Simulation summary

Formula  Space group  Functional  Remark  Formation enthalpy [eV/atom]  lab value
Ba4SbP  P4/mmm  DFT-HSE06  -  -1.0  -
AlCu3  Pmm2  DFT (LDA)  doubtful: it includes the strain energy of another functional's geometry  -0.2  AlCu3 (phase not stated): formation enthalpy = -16.8 kcal/mol, or -0.182 eV/atom (298 K)
Pt3Ba  R-3m  DFT-HSE06  -  -0.7  -
YPd2CuGa2  P-3m1  r2SCAN-L  -  -0.6  -
Y2Se2Te  Immm  DFT-r2SCAN  -  -2.0  -
NbVMo  P3m1  DFT-HSE06  -  0.0  -
ScSbGa2O6  Pcc2  DFT-HSE06  -  -2.1  -
LaMnSi3  I4mm  DFT-PBEsol  -  -0.6  -
Zr4C3O  Cmmm  DFT-r2SCAN  -  -1.6  -
CuNiY2  Amm2  MACE-MPA-0 (machine-learned potential)  -  -0.3  -
PbGe5  P6_3mc  WC  doubtful: it includes the strain energy of another functional's geometry  0.2  -
Ru5TaSi4  P4/mmm  DFT (LDA)  doubtful: it includes the strain energy of another functional's geometry  -0.6  -